Computed values

Rb2GaAlO4 (I-4); PBEsol; conduction-band effective mass: 0.37 m_e
Be2HgZn3Te6 (P3m1); r2SCAN; conduction-band effective mass: 0.14 m_e
MgZn4Te2Se3 (Cm); PBEsol; conduction-band effective mass: 0.11 m_e
SrPbHf2S4O2 (Imm2); AK13 (remark: doubtful); conduction-band effective mass: 0.45 m_e
YScCO (P63mc); PBEsol; conduction-band effective mass: 0.78 m_e
rubidium dichloroiodide (R-3m); HSE06; conduction-band effective mass: 0.86 m_e
MgCu2SiTe3Se (Cm); MS0 (remark: doubtful); conduction-band effective mass: 0.34 m_e
Na2AlH5 (P4/mmm); LDA; conduction-band effective mass: 0.41 m_e
arsenic pentasulfide (Fdd2); LDA; conduction-band effective mass: 0.63 m_e
Sr2CaMg6Sb6 (P-31m); PBEsol; conduction-band effective mass: 0.29 m_e
Cs2TaOBrCl4 (I4mm); r2SCAN; conduction-band effective mass: 1.91 m_e
Ca5Sb2OTe (P4/mmm); HSE06; conduction-band effective mass: 0.25 m_e
Cs2H2FBr3 (Fmm2); r2SCAN; conduction-band effective mass: 0.42 m_e
TeAsCl (P63mc); LDA+SOC; conduction-band effective mass: 0.20 m_e
Re2MoS5Se (Cm); HSE06+D3(BJ); conduction-band effective mass: 0.67 m_e
MgLi4P2 (P42/mnm); r²SCAN+D3(BJ); conduction-band effective mass: 1.06 m_e
BeCd4S5 (I-4); r²SCAN+D4; conduction-band effective mass: 0.19 m_e
Ca6SeS5 (P-62m); mBJ; conduction-band effective mass: 0.61 m_e
Cs2NaLi3F6 (C2); r²SCAN+D3(BJ)-ATM; conduction-band effective mass: 0.55 m_e
Ca6GeO8 (Fm-3m); PBEsol; conduction-band effective mass: 0.41 m_e
TeAsI (P3m1); TASK; conduction-band effective mass: 0.81 m_e
Hg2MgZn3S4Se2 (Pm); r2SCAN; conduction-band effective mass: 0.11 m_e
Al2Si2O7 (C2/m); LDA; conduction-band effective mass: 0.43 m_e
KLiCu2Br4 (I222); PBEsol; conduction-band effective mass: 0.54 m_e
TaAlSeCl4 (C2); LMBJ; conduction-band effective mass: 2.88 m_e
Cs2N3I (P4/mbm); r2SCAN; conduction-band effective mass: 0.65 m_e
MgCu2SiS3Se (Cm); PBEsol; conduction-band effective mass: 0.21 m_e
BaPbSe2 (R-3m); HSE06; conduction-band effective mass: 0.25 m_e
CsK2Ag3Sb2 (R-3m); PBEsol; conduction-band effective mass: 0.22 m_e
Al3ScO6 (R-3); mTASK (remark: doubtful); conduction-band effective mass: 2.21 m_e
Cs2Na2TiTe4 (C222); LDA; conduction-band effective mass: 1.44 m_e
Al5As3P2 (R3m); PBEsol; conduction-band effective mass: 0.31 m_e